Formula & Symmetry & System & Functional & Remark & Minimum Xe ion energy to give the threshold recoil (for any lasting damage) [eV] & Minimum electron energy to give the threshold recoil (for any lasting damage) [keV] \\
\hline
SiGe & F-43m & recoiling Ge atom, bonded to 4 Si, 144-atom cell at 0 K, kicked along [-0.2 -1 -0.57], 29° from pointing at a bonded neighbour, on a line that passes 1.2 Å from the Si atom 2.1 Å ahead & r2SCAN molecular dynamics & not checked against measurements; from the kinematics of one head-on collision with a free atom & 23.5 & 485 \\
Si3N4 & - & recoiling N atom, β-Si3N4 structure, off the threefold axes, bonded to 3 Si, 182-atom cell at 0 K, kicked along [0.21 -0.78 0.57 1], 27° from pointing at a bonded neighbour, on a line that passes 0.8 Å from the Si atom 1.5 Å ahead & r2SCAN molecular dynamics & not checked against measurements; from the kinematics of one head-on collision with a free atom & 68.0 & 134 \\